First-principles data

lone Sb atom on a substrate-free pristine 1T-PtSe2 single layer; RPBE on r²SCAN+rVV10 geometries (remark: the same calculation in r2SCAN+rVV10 missed its lab check; may not be converged; a lower state that displaces an atom of the sheet isn't counted); binding energy (at its deepest site, against the free atom, positive if bound): 0.42 eV
Sn adatom on free-standing graphene with a tetravacancy (one C and its three nearest neighbours removed); HSE06+rVV10 on r²SCAN+rVV10 geometries (remark: the same calculation in r2SCAN+rVV10 missed its lab check); binding energy (at its deepest site, against the free atom, positive if bound): 2.44 eV; energy relative to an adatom on the pristine sheet (at its deepest site): -1.98 eV
single Sn atom on freestanding 1T-HfS2 monolayer with two S vacancies at nearest sites on opposite faces; rev-vdW-DF2 on r²SCAN+rVV10 geometries (remark: the same calculation in r2SCAN+rVV10 missed its lab check; may not be converged); binding energy (at its deepest site, against the free atom, positive if bound): 3.01 eV; energy relative to the free atom (at the transition state for passing through): -2.14 eV; energy relative to an adatom on the pristine sheet (at its deepest site): -0.76 eV; energy relative to an adatom on the pristine sheet (at the transition state for passing through): 0.11 eV
single W atom on defective monolayer h-BN (divacancy, free-standing); r²SCAN+rVV10 (remark: this method missed its lab check); binding energy (at its deepest site, against the free atom, positive if bound): 9.11 eV; energy relative to the free atom (at the transition state for passing through): -8.09 eV; energy relative to bulk W (at its deepest site): -0.75 eV; energy relative to bulk W (at the transition state for passing through): 0.27 eV; energy relative to an adatom on the pristine sheet (at its deepest site): -8.77 eV; energy relative to an adatom on the pristine sheet (at the transition state for passing through): -7.75 eV
free-standing defect-free h-BN monolayer with one Co adatom, at 2% biaxial tensile strain; rev-vdW-DF2 on r²SCAN+rVV10 geometries (remark: the same calculation in r2SCAN+rVV10 missed its lab check); binding energy (at its deepest site, against the free atom, positive if bound): 0.63 eV; energy relative to the free atom (at the transition state for passing through): 3.92 eV
one Pb atom on free-standing monolayer 1H-WSe2 with one Se vacancy in the upper face; r²SCAN+rVV10 (remark: this method missed its lab check); binding energy (at its deepest site, against the free atom, positive if bound): 3.03 eV; energy relative to the free atom (at the transition state for passing through): 4.16 eV; energy relative to bulk Pb (at its deepest site): 0.07 eV; energy relative to bulk Pb (at the transition state for passing through): 7.26 eV; energy relative to an adatom on the pristine sheet (at its deepest site): -2.11 eV; energy relative to an adatom on the pristine sheet (at the transition state for passing through): 5.08 eV
one Cu atom on suspended single-layer 1H-MoS2 with a vacancy cluster of one Mo plus its six nearest-neighbour S atoms; RPBE on r²SCAN+rVV10 geometries (remark: the same calculation in r2SCAN+rVV10 missed its lab check; the empty opening is metastable); binding energy (at its deepest site, against the free atom, positive if bound): 4.23 eV; energy relative to an adatom on the pristine sheet (at its deepest site): -3.45 eV
one Cd atom on free-standing graphene with a four-atom vacancy (one C plus its three nearest neighbours removed) whose 6 rim atoms each carry one H; HSE06+rVV10 on r²SCAN+rVV10 geometries (remark: the same calculation in r2SCAN+rVV10 missed its lab check); binding energy (at its deepest site, against the free atom, positive if bound): 0.21 eV; energy relative to the free atom (at the transition state for passing through): 2.40 eV; energy relative to an adatom on the pristine sheet (at its deepest site): -0.04 eV; energy relative to an adatom on the pristine sheet (at the transition state for passing through): 2.58 eV
Ir adatom on free-standing graphene with a tetravacancy (one C and its three nearest neighbours removed); RPBE on r²SCAN+rVV10 geometries (remark: the same calculation in r2SCAN+rVV10 missed its lab check); binding energy (at its deepest site, against the free atom, positive if bound): 5.37 eV; energy relative to an adatom on the pristine sheet (at its deepest site): -4.72 eV
one Hf atom on free-standing monolayer h-BN with a four-atom hole (one B and its three neighbours); RPBE on r²SCAN+rVV10 geometries (remark: the same calculation in r2SCAN+rVV10 missed its lab check); binding energy (at its deepest site, against the free atom, positive if bound): 2.90 eV; energy relative to an adatom on the pristine sheet (at its deepest site): -2.78 eV
NiAl (Pm-3m), N-O pair (N off-centre on a vacant Ni site and O off-centre on a vacant Ni site), CsCl type structure, 108-site supercell, 4.30 Å apart, on lattice sites 4.96 Å apart, sharing no host neighbours, N beside 4 Al and 1 Ni, O beside 3 Al and 1 Ni; PBEsol on rescaled r²SCAN geometries (remark: not checked against measurements; may include binding to the vacancies beside the guests; the interaction reaches far, so further shells and periodic images may matter); binding energy (positive if they attract): 0.113 eV
one N atom on pristine 2D SiO2 (freestanding hexagonal bilayer); RPBE-D3(0) on r²SCAN+rVV10 geometries (remark: barely checked against measurements; a lower state that displaces an atom of the sheet isn't counted); binding energy (at its deepest site, against the free atom, positive if bound): 0.13 eV; energy relative to ½ N2 (at its deepest site): 4.91 eV
lone tungsten adatom on suspended monolayer 1H-MoSe2 with a molybdenum monovacancy; HSE06+rVV10 on r²SCAN+rVV10 geometries (remark: the same calculation in r2SCAN+rVV10 missed its lab check); binding energy (at its deepest site, against the free atom, positive if bound): 14.73 eV; energy relative to an adatom on the pristine sheet (at its deepest site): -13.17 eV
Cu (Fm-3m), Zr_Cu + C_i defect complex, separated by 2.42 Å, 3 host atoms adjacent to both, 6 Cu around C, 108-site supercell; r²SCAN (remark: not checked against measurements); binding energy (positive if they attract): 0.469 eV
one Al atom on free-standing monolayer 1H-WSe2 with one Se vacancy in the upper face; RPBE on r²SCAN+rVV10 geometries (remark: the same calculation in r2SCAN+rVV10 missed its lab check); binding energy (at its deepest site, against the free atom, positive if bound): 1.96 eV; energy relative to the free atom (at the transition state for passing through): 1.28 eV; energy relative to an adatom on the pristine sheet (at its deepest site): -1.58 eV; energy relative to an adatom on the pristine sheet (at the transition state for passing through): 1.66 eV
one Sc atom on free-standing monolayer 1H-WS2 with one W vacancy; r²SCAN+rVV10 (remark: this method missed its lab check); binding energy (at its deepest site, against the free atom, positive if bound): 10.99 eV; energy relative to bulk Sc (at its deepest site): -6.79 eV; energy relative to an adatom on the pristine sheet (at its deepest site): -9.12 eV
one Co atom on free-standing monolayer 1H-WSe2 with O in place of one Se of the upper face; HSE06+rVV10 on r²SCAN+rVV10 geometries (remark: the same calculation in r2SCAN+rVV10 missed its lab check); binding energy (at its deepest site, against the free atom, positive if bound): 0.81 eV; energy relative to the free atom (at the transition state for passing through): 0.89 eV; energy relative to an adatom on the pristine sheet (at its deepest site): -0.02 eV; energy relative to an adatom on the pristine sheet (at the transition state for passing through): 1.69 eV
individual V atom on a free-standing 1H-MoS2 membrane with a defect cut from its upper face by removing one Mo and three S atoms bonded to it; rev-vdW-DF2 on r²SCAN+rVV10 geometries (remark: the same calculation in r2SCAN+rVV10 missed its lab check); binding energy (at its deepest site, against the free atom, positive if bound): 6.94 eV; energy relative to an adatom on the pristine sheet (at its deepest site): -4.29 eV
single chlorine atom on a suspended graphene membrane with one carbon atom missing; r²SCAN+rVV10 (remark: barely checked against measurements); binding energy (at its deepest site, against the free atom, positive if bound): 2.92 eV; energy relative to ½ Cl2 (at its deepest site): -1.63 eV
Ir (Fm-3m), Ti_Ir + N_i defect complex, separated by 3.22 Å, 2 host atoms adjacent to both, 4 Ir around N, 108-site supercell; RPBE on rescaled r²SCAN geometries (remark: not checked against measurements); binding energy (positive if they attract): -0.004 eV
one Sb atom on free-standing monolayer 1H-MoS2 with a 21.8° tilt boundary of pentagons and heptagons, with S-S bonds; r²SCAN+rVV10 (remark: this method missed its lab check); binding energy (at its deepest site, against the free atom, positive if bound): 0.85 eV; energy relative to the free atom (at the transition state for passing through): 0.57 eV; energy relative to bulk Sb (at its deepest site): 1.94 eV; energy relative to bulk Sb (at the transition state for passing through): 3.37 eV; energy relative to an adatom on the pristine sheet (at its deepest site): -0.57 eV; energy relative to an adatom on the pristine sheet (at the transition state for passing through): 0.85 eV
single Ag atom on freestanding h-BN monolayer with a 21.8° tilt grain boundary of pentagon-heptagon (5-7) pairs containing N-N bonds; rev-vdW-DF2 on r²SCAN+rVV10 geometries (remark: the same calculation in r2SCAN+rVV10 missed its lab check); binding energy (at its deepest site, against the free atom, positive if bound): 0.21 eV; energy relative to the free atom (at the transition state for passing through): 4.64 eV; energy relative to an adatom on the pristine sheet (at its deepest site): -0.03 eV; energy relative to an adatom on the pristine sheet (at the transition state for passing through): 4.81 eV
Sc adatom on a free-standing graphene monolayer with one missing C atom; r²SCAN+rVV10 (remark: this method missed its lab check); binding energy (at its deepest site, against the free atom, positive if bound): 6.51 eV; energy relative to the free atom (at the transition state for passing through): -2.20 eV; energy relative to bulk Sc (at its deepest site): -2.31 eV; energy relative to bulk Sc (at the transition state for passing through): 2.00 eV; energy relative to an adatom on the pristine sheet (at its deepest site): -4.95 eV; energy relative to an adatom on the pristine sheet (at the transition state for passing through): -0.64 eV
lone Sn atom on a substrate-free pristine 1T-TiS2 single layer; rev-vdW-DF2 on r²SCAN+rVV10 geometries (remark: the same calculation in r2SCAN+rVV10 missed its lab check); binding energy (at its deepest site, against the free atom, positive if bound): 3.52 eV; energy relative to the free atom (at the transition state for passing through): 0.72 eV
single V atom on freestanding 1H-WS2 monolayer with two adjacent S vacancies in the top S layer; RPBE on r²SCAN+rVV10 geometries (remark: the same calculation in r2SCAN+rVV10 missed its lab check); binding energy (at its deepest site, against the free atom, positive if bound): 3.62 eV; energy relative to the free atom (at the transition state for passing through): -0.33 eV; energy relative to an adatom on the pristine sheet (at its deepest site): -2.07 eV; energy relative to an adatom on the pristine sheet (at the transition state for passing through): 1.22 eV
Al (Fm-3m), Mo_Al + O_i defect complex, separated by 3.44 Å, 2 host atoms adjacent to both, 4 Al around O, 108-site supercell; PBEsol on rescaled r²SCAN geometries (remark: not checked against measurements; takes r2SCAN's k-mesh correction, which is too large for this functional; may not be converged with the k-mesh); binding energy (positive if they attract): 0.030 eV
Rh adatom on suspended graphene with a double vacancy in which 4 of the edge carbons are substituted by O; r²SCAN+rVV10 (remark: this method missed its lab check); binding energy (at its deepest site, against the free atom, positive if bound): 2.12 eV; energy relative to the free atom (at the transition state for passing through): -0.17 eV; energy relative to bulk Rh (at its deepest site): 3.67 eV; energy relative to bulk Rh (at the transition state for passing through): 5.61 eV; energy relative to an adatom on the pristine sheet (at its deepest site): -0.72 eV; energy relative to an adatom on the pristine sheet (at the transition state for passing through): 1.22 eV
Y/1H-MoTe2 free-standing monolayer with one Te2 double vacancy, both Te atoms of a column removed (one Y atom); HSE06+rVV10 on r²SCAN+rVV10 geometries (remark: the same calculation in r2SCAN+rVV10 missed its lab check); binding energy (at its deepest site, against the free atom, positive if bound): 6.25 eV; energy relative to the free atom (at the transition state for passing through): -4.89 eV; energy relative to an adatom on the pristine sheet (at its deepest site): -4.24 eV; energy relative to an adatom on the pristine sheet (at the transition state for passing through): -2.87 eV
Ni on free-standing 1L h-BN with a V_B under +2% biaxial strain (tensile); rev-vdW-DF2 on r²SCAN+rVV10 geometries (remark: the same calculation in r2SCAN+rVV10 missed its lab check); binding energy (at its deepest site, against the free atom, positive if bound): 8.14 eV; energy relative to the free atom (at the transition state for passing through): -7.37 eV; energy relative to an adatom on the pristine sheet (at its deepest site): -6.90 eV; energy relative to an adatom on the pristine sheet (at the transition state for passing through): -6.13 eV
single K atom on freestanding pristine monolayer GaS; RPBE on r²SCAN+rVV10 geometries (remark: the same calculation in r2SCAN+rVV10 missed its lab check); binding energy (at its deepest site, against the free atom, positive if bound): 0.80 eV; energy relative to the free atom (at the transition state for passing through): 3.63 eV
lone Ta atom on a substrate-free pristine 1T-TiS2 single layer; r²SCAN+rVV10 (remark: this method missed its lab check; a lower state that displaces an atom of the sheet isn't counted); binding energy (at its deepest site, against the free atom, positive if bound): 7.53 eV; energy relative to bulk Ta (at its deepest site): 0.78 eV
Al2Cu (I4/mcm), O_i–O_i defect pair, θ phase, 96-site supercell, O–O distance 4.83 Å, no common host neighbours, each O coordinated by 4 Al; r²SCAN (remark: not checked against measurements); binding energy (positive if they attract): -0.044 eV